Simulation summary

According to r2SCAN+rVV10, an N atom (bonded to 2 C and Si) of intact adsorbed SiH2(NMe2)2 on (1̄11)-oriented monoclinic HfO₂ after surface hydroxylation (2.3 × 10¹⁴ terminal and 2.3 × 10¹⁴ bridging OH groups/cm²) (coverage 0.76 × 10¹⁴ cm⁻²) (remark: a bond of the surface opens) has a bond length N-C of 1.45 Å, a bond length N-Si of 1.71 Å and a height above the adsorbate-free surface's top heavy atom of 1.7 Å.